Formula; Space group; System; Method; Remark; Result
zinc(II) selenide; F-43m; Se-site N at the (111) ISF, charge state -1; DFT-r2SCAN; not checked against measurements; "dopant segregation energy at the site closest to the fault plane, taken from the side of the polar fault with the lower dopant energy, negative values meaning segregation is favored 0.040 eV; minimum segregation energy over sites near the planar fault, for the side of the polar fault on which the defect has the lower energy, negative if bound to the fault 0.013 eV"
aniline adsorbed on β-Si3N4(0001) with 6.0 F and 6.0 NH per nm²; -; coverage 0.67 per nm², intact; RPA@PBEsol//r2SCAN+rVV10; not checked against measurements; E_slab+ads − E_slab − E_ads,free -0.51 eV
gaseous Mo(acac)2; -; name: bis(acetylacetonato)molybdenum; binary-encounter-Bethe (BEB) theory on Hartree-Fock orbitals with an ωB97M-V threshold; "not checked against measurements; Hartree-Fock's electronic state may differ from DFT's"; "maximum total electron-impact ionization cross section 32.8 Å²; electron impact energy at maximum σ_ion 82 eV"
amorphous oxide with a metal composition of In:Ga:Zn = 3:1:1; -; O atom (bonded to 4 In at 2.18 to 2.29 Å), undefected host, quenched structure no. 1; DFT-r2SCAN; "such values missed their lab check; a learned potential made the glass; the sign means little, as η is near 1"; "¹⁷O quadrupolar coupling constant C_Q -2.41 MHz; EFG asymmetry parameter η 0.98"
third transition state in the aqueous cleavage of the Si-Si bond of Si(SiH3)2(OH)-SiH3 (a cluster model of silicon) by HO2⁻ (keeping its O-O bond); -; "3 further explicit waters, etchant at 1 mol/L, associative path; at this point: H transfer"; B3LYP-D4/C-PCM; -; "Si–Si_LG distance (LG: leaving group) 3.976 Å; magnitude of the imaginary wavenumber 932 cm-1"
Ge(110):H (1 H per top Ge); -; etch step (*Ge)(*GeH)2GeF + HF(g) → (*Ge)(*GeH)GeF2 + *GeH2 (HF breaking the Ge-Ge chain bond), 1.36 nm² slab model; r2SCAN+rVV10; -; "outward dipole moment of the cell at the TS relative to the unreacted surface -0.04 e Å; Hirshfeld charge on the reacting F atom at the transition state -0.14 e; Hirshfeld charge on the reacting H atom at the transition state 0.04 e; change in outward dipole moment per cell from the initial surface to the adsorbed products -0.06 e Å"
P/δ-Ni₂Si(100), Ni-terminated, axes b < a < c; -; lateral cell area: 1.05 nm²; rev-vdW-DF2; -; "surface work function at 15.3 adsorbates/nm² 4.58 eV; mean Bader charge per adsorbate at 15.3 per nm² -0.12 e"
La₃Nb₂N₆; I4/mmm; geometry optimized at the r²SCAN level; r2SCAN with spin–orbit coupling + Boltzmann transport with a constant mean free path; not checked against measurements; "orbital MR (B ⊥ I, Bλ = 100 T nm, three-axis average) 1.1 %; orbital MR (B ⊥ I, Bλ = 1000 T nm, three-axis average) 41 %; orbital Δρ/ρ (B ∥ I, three-axis average, Bℓ = 100 T nm) 0.53 %; orbital Δρ/ρ (B ∥ I, three-axis average, Bℓ = 1000 T nm) 9.1 %"
polar orthorhombic (Pca21) HfO2 with Gd on 3.12% of the cation sites and Nb on 3.12% of the cation sites; -; stress-free, one quasi-random Hf30GdNbO64 cell, uniform polarization reversal with oxygen crossing the cation planes, through Pbcm; DFT-PBEsol; not checked against measurements; "ferroelectric switching barrier 161.1 meV per formula unit; end-point energy difference of the switching path (final minus initial) at fixed dopant arrangement 0.5 meV per formula unit; c-axis spontaneous polarization, half the polarization change on switching 67.6 μC/cm²"
rutile-type TiO₂(110) slab with 3.5 HF per nm² adsorbed on its originally bare surface; -; removal of one surface atom as H2O(g), A = 1.15 nm² per surface cell; rev-vdW-DF2//r2SCAN+rVV10; "not checked against measurements; a rebuilt layer, which a real surface needn't reach; an upper bound; sensitive to the slab's thickness"; removal energy at the easiest site found, with any ligands taken from the surface 1.07 eV
B-niobia; -; As at the Nb position, best-case growth conditions for incorporation, μ_As = -2.35 eV and μ_Nb = -7.36 eV with the elemental standard states as zero; r2SCAN with HSE06 band edges; not checked against measurements; "formation energy (charge -2, Fermi level at VBM) 8.01 eV; defect formation enthalpy with the Fermi energy at midgap 1.60 eV"
Si₄₄N₆₂H₂₆ supercell representing amorphous SiN:H with 20 at% H; -; one Ar atom, bottleneck in one amorphous cell, ringed by 8 Si and 8 N atoms, centred 1.36 Å from the closest atom of the unperturbed matrix, shortest contact d(Ar–H) = 2.22 Å, at the TS; r2SCAN+rVV10; the glass is a bond-switching model; "ω_harm of the guest (highest mode, fixed host) 330 cm-1; 2nd highest harmonic normal-mode frequency of the gas species with the glass network fixed 210 cm-1"
free-standing (10-10)-cut membrane of corundum-structured Al₂O₃ (R-3c) comprising 9 cationic layers; -; clean slab, indexed to a 4.8 × 4.8 × 13.0 Å bulk cell; r2SCAN+rVV10; not checked against measurements; "mean metal–ligand bond distance ⟨d⟩ in metal layer 1 numbered from the surface and averaged over the two faces 1.806 Å; mean metal–ligand bond distance ⟨d⟩ in metal layer 2 numbered from the surface and averaged over the two faces 1.876 Å; mean metal–ligand bond distance ⟨d⟩ in metal layer 3 numbered from the surface and averaged over the two faces 1.889 Å; mean metal–ligand bond distance ⟨d⟩ in metal layer 4 numbered from the surface and averaged over the two faces 1.897 Å; mean metal–ligand bond distance ⟨d⟩ in metal layer 5 numbered from the surface and averaged over the two faces 1.904 Å"
gaseous AsH2(NMe2); -; name: (dimethylamino)arsine; r2SCAN-D4//ωB97X-D3(BJ); not checked against measurements; "VIE 8.33 eV; IE_ad 7.50 eV"
the reaction MoNF4* + H* → MoNF3* + HF* on Mo/N-terminated β-Mo2N(001); -; -; optB88-vdW//rev-vdW-DF2; the same calculation in rev-vdW-DF2 missed its lab check; ETS − EIS, with the reactants adsorbed separately as the initial state 1.60 eV
the aqueous equilibrium [Ru(SO4)(H2O)5]⁺ ⇌ [Ru(SO4)(OH)(H2O)4] + H⁺; -; ligand, in any protonation state: sulfate; ωB97M-V/C-PCM//B3LYP-D4 with no outer waters and a literature proton hydration energy; the same calculation in ωB97M-V/SMD missed its lab check; −log₁₀ Ka (T = 25 °C) -5.4
gaseous SiCl3CH3; -; 10 Pa partial pressure, N₂ buffer gas at 100 Pa; unimolecular rate theory on ωB97M(2)//PBE0-D3(BJ); the same calculation in ωB97M-V missed its lab check on main-group rates; "decadic logarithm of the overall unimolecular decomposition rate by single-step reactions, in s⁻¹, at 100 °C -35.2; decadic logarithm of the overall unimolecular decomposition rate by single-step reactions, in s⁻¹, at 200 °C -24.8; decadic logarithm of the overall unimolecular decomposition rate by single-step reactions, in s⁻¹, at 300 °C -17.7; decadic logarithm of the overall unimolecular decomposition rate by single-step reactions, in s⁻¹, at 400 °C -12.5; temperature at which the total single-step unimolecular decomposition rate constant reaches 0.01 s⁻¹ 780 °C"
tantalum mononitride; P-6m2; randomly distributed Ta vacancies, Ta-site fraction 6%, overall site fraction 2.9/100, no phonons, direction-averaged; LDA + Kubo-Greenwood on PBEsol geometries; "not checked against measurements; unreliable and perhaps mostly an artifact, as the method gives even the perfect crystal a sizable resistivity; the host has few or slow carriers, so it may be off severalfold"; "residual resistivity ρ0 581 μΩ cm; specific residual resistivity of the defects ρ0/c 200 μΩ cm per % of sites"
SiH₃Br_ads → SiH₃_ads + Br_ads on silicon-terminated TaSi₂(10-12); -; -; rev-vdW-DF2; it probably has a faster way to split; "transition-state Si–Br bond length for the bond being broken 2.47 Å; rigid-slab imaginary frequency at the first-order saddle point, given as a positive number 128 cm-1; net atomic Bader charges summed over the adsorbate in the transition state -0.19 e; zero-point energy correction to the forward activation energy -0.03 eV"
bixbyite indium sesquioxide; Ia-3; interstitial F atom paired with an interstitial H atom, charge +1, spin 1/2, about C1 symmetry, nucleus: O with 4 In at 2.09 to 2.40 Å, 2.45 Å from the atom with the most spin; DFT-HSE06; the defect's images may have set the spin's place; site-projected net spin of p character (PAW sphere) 0.364 electrons
elementary step N₂* → 2N* on the Ni(111) surface; -; -; rev-vdW-DF2; -; "dTS(N–N) of the breaking bond 1.73 Å; rigid-slab imaginary frequency at the first-order saddle point, given as a positive number 599 cm-1; net atomic Bader charges summed over the adsorbate in the transition state -1.19 e; zero-point energy correction to the forward activation energy -0.07 eV"
conversion of [RuO₂F₂(H₂O)] to [RuOF₃(OH)(H₂O)] by uptake of one HF molecule in water; -; -; LC-ωPBE-D3(BJ)/SMD//B3LYP-D4 with no outer waters; not checked against measurements, and ωB97M-V/SMD's mean absolute error on binding constants is 8.1 log units; logarithmic equilibrium constant log K at 25 °C -8.5
gas-phase dissociation ZnCl(OMe) → ZnCl + OCH3; -; -; CCSD(T)//ωB97X-D3(BJ); not checked against measurements; dissociation energy at 0 K 3.68 eV
isolated neutral Cs–Au diatomic system; -; spin-polarized (unrestricted), lowest state found; scalar-relativistic r2SCAN; -; "mean-square total spin ⟨S²⟩ at a distance of 1.5 Å 0.00; mean-square total spin ⟨S²⟩ at a distance of 1.6 Å 0.00; mean-square total spin ⟨S²⟩ at a distance of 1.8 Å 0.00; mean-square total spin ⟨S²⟩ at a distance of 2 Å 0.00; mean-square total spin ⟨S²⟩ at a distance of 2.2 Å 0.00; mean-square total spin ⟨S²⟩ at a distance of 2.4 Å 0.00"